First-principles data

With DFT (r2SCAN), we obtain for neutral antisite K on the Tl sublattice (K_{Tl}) in TlK2Cl3 (Immm, no. 71) (pure-element reservoirs, 30-atom supercell) a ΔE_f of -2.1 eV. Calculations on a neutral vacant Se site (Va_{Se}) (site 2 of 4) in TaZr2HfSe8 (C2/m, no. 12) (pure-element reservoirs, 24-atom supercell) with MACE-MPA-0 (machine-learned potential) (remark: doubtful: it includes the strain energy of another functional's geometry) yield a ΔE_f of 2.4 eV. With MACE-MPA-0 (machine-learned potential), we obtain for neutral H in an interstitial position (H_{i}) in simple hexagonal graphite (C) (pure-element reservoirs, 72-atom supercell) (remark: doubtful: it includes the strain energy of another functional's geometry) a ΔE_f of 2.2 eV. Calculations on a neutral P vacancy in AlPO4 (Cmcm) (48-atom cell, from the pure elements) with SevenNet-l3i5+D3(BJ) (machine-learned potential) yield a ΔE_f of 14.9 eV. Calculations on a neutral Zn-on-Cu antisite in Sr2CuZn2Sb3 (P63/mmc) (48-atom cell, from the pure elements) with r2SCAN+rVV10 yield a ΔE_f of 0.4 eV. With PET-OMat-S (machine-learned potential), we obtain for a neutral vacant Sc site (Va_{Sc}) (site 2 of 3) in ordered Sc0.5Al0.5N (P2/m, no. 10) (pure-element reservoirs, 32-atom supercell) a ΔE_f of 8.8 eV. With r2SCAN+SOC, we obtain for neutral antisite Nb on the Mg sublattice (Nb_{Mg}) in Pt2NbMg (P4/mmm, no. 123) (pure-element reservoirs, 32-atom supercell) (remark: doubtful: it includes the strain energy of another functional's geometry) a ΔE_f of 1.5 eV. With PBEsol+D3(BJ), we obtain for neutral antisite Sb on the P sublattice (Sb_{P}) (site 1 of 2) in Ga7P2Sb5 (Cm, no. 8) (pure-element reservoirs, 42-atom supercell) (remark: doubtful: it includes the strain energy of another functional's geometry) a ΔE_f of -0.1 eV.